Calculations on NV⁻ in diamond with back Si at (+0.5, +0.5, 0)% strain, 0.555% ¹³C and 10% ²⁹Si with r²SCAN hyperfine tensors in a cluster-correlation expansion yield a Ramsey time T2* of 3.07 µs and a Hahn-echo time T2 of 1.78 ms.